reaction Mo((CH3)3CN)2Cl2* → Mo((CH3)3CN)2Cl* + Cl* on Mo(110) precovered with 9.1 NH per nm², 1.75 nm² cell
functional: harmonic transition-state theory on RPBE//rev-vdW-DF2
remark: the layer rearranges into a higher form than its reference, and a lower one may exist; the layer has a lower arrangement that the search missed; the barrier may be far too high, as the path may not begin at the reactant's lowest pose; no saddle was found on the path; may be too fast, as any rise to the separated fragments isn't counted; the reactant is unbound in this method, so this means little
log10 of the forward rate constant in s⁻¹ at 200 °C: 10.6
log10 of the forward rate constant in s⁻¹ at 300 °C: 11.2
log10 of the forward rate constant in s⁻¹ at 400 °C: 11.6